Computed values

the cubic BiAuCa(110) surface (F-43m) (19.4 Å film) was studied in PET-OMAD-S (machine-learned potential), where its surface energy equals 0.69 J m⁻².
Within DFT-PBEsol, the cubic RuCaBa₂O₆(110) surface (Fm-3m) (8.8 Å film) (remark: not the ground state) is found to have an electronic density of states near the Fermi level (within about 0.2 eV) of 0.235 states/eV per atom, a spin polarisation in the vicinity of the Fermi level of 77.03 % and a highest spin moment of any atom of 1.520 μB.
A Mg-on-Mo substitution in A15 SnMo₃ (1 in 24) was studied in DFT-r2SCAN, where its lattice parameter a equals 5.102 angstrom, its average distance from the dopant site to its 14 nearest neighbors equals 2.979 angstrom and its relative variation of the volume per atom equals 0.495 %.
the orthorhombic Pt₅Co(010) surface (Cmmm) (5.8 Å film) was studied in r2SCAN+rVV10, where its WF equals 5.53 eV.
A neutral O vacancy (next to 3 Ga and 1 Mg) in MgZnGa4O8 (C2/m) (28-atom cell, from the pure elements) was studied in SevenNet-0 (machine-learned potential), where its ΔEf equals 5.49 eV.
orthorhombic PtCo₂Ni₂Fe₁₁ (Pmmm) (far pair) was studied in DFT-PBEsol, where its electronic density of states near the Fermi level (within about 0.4 eV) equals 0.948 states/eV per atom, its spin polarisation in the vicinity of the Fermi level equals -49.02 %, its total spin magnetic moment of the cell equals 34.48 μB and its highest spin moment of any atom equals 2.733 μB.
In2Ga2STe3 (R3m) was studied in DFT-r2SCAN, where its electronic density of states near the Fermi level (within about 0.2 eV) equals 0.322 states/eV per atom, its Voigt–Reuss–Hill shear modulus equals 17.52 GPa, its isotropic Young's modulus in the Voigt–Reuss–Hill (VRH) scheme equals 45.87 GPa, its elastic constant C11 equals 72.53 GPa, its elastic constant C12 equals 33.08 GPa and its elastic constant C13 equals 25.08 GPa.
Within r2SCAN+SOC, the rhombohedral BiY₄Mg₃(10-10) surface (R-3m) (7.7 Å film) is found to have an electronic density of states near the Fermi level (within about 0.2 eV) of 1.056 states/eV per atom.
Within MS-PBEl, rhombohedral Rh₃Pu (R-3m) (remark: doubtful: a missing or small moment may come from starting with too little spin, or none) is found to have an electronic density of states near the Fermi level (within about 0.4 eV) of 3.478 states/eV per atom.
CsRbMn2Br6 (P-6m2) was studied in DFT (LDA) (remark: not the ground state; doubtful: it includes the strain energy of another functional's geometry), where its enthalpy of formation equals -1.31 eV/atom.
Within DFT-r2SCAN, the hexagonal GaCo₃Mg₂(10-10) surface (P6₃/mmc) (8.4 Å film) (remark: doubtful) is found to have a WF of 3.78 eV.
the tetragonal Cu₂Ti₃(110) surface (I4/mmm) (4.3 Å film) was studied in BEEF-vdW (remark: doubtful: it includes the strain energy of another functional's geometry), where its surface energy equals 1.70 J m⁻².
Within MACE-MPA-0 (machine-learned potential), monoclinic KCs₂HSe₂O₈ (C2/m) is found to have a θD^el of 183.3 K.
Experiment gives undoped AgGaTe2 (chalcopyrite, I-42d) a band gap of 1.32 eV (298 K, direct). Within HSE03, Nb substituting for Ag in AgGaTe2 (I-42d) (12.5% Nb) is found to have a theoretical maximum gap around the Fermi energy of 0.590 eV and a theoretical energy gap between occupied and unoccupied states of 0.000 eV.
A F-on-O substitution (next to 2 Al and 1 Pt) in tetragonal AlPtO₄ (I4₁md) (1 in 16) was studied in r2SCAN+D3(BJ), where its substitutional energy equals -1.85 eV.
Within optB86b-vdW, Zr3GeO8 (I-42m) is found to have a theoretical maximum gap around the Fermi energy of 4.129 eV and a theoretical energy gap between occupied and unoccupied states of 4.129 eV.